Simulation summary

compound, space group, case, theory, γ_avg [J/m2], average isotropic surface stress (positive = tensile) [N/m]
orthorhombic Sn5Rh3Tb2(001) slab, "Cmc2_1, no. 36", "outermost layer Sn (out of RhSn), subsurface TbRh and, on the other side, outermost layer Sn, subsurface Rh (out of RhSn) and Rh", r2SCAN, 1.22, 1.1
LaAu2In2, I4/mmm, "(001) surface, ending in half a plane of Au over La and, on the other side, ending in half a plane of Au over 2 In", r2SCAN, 1.18, 0.6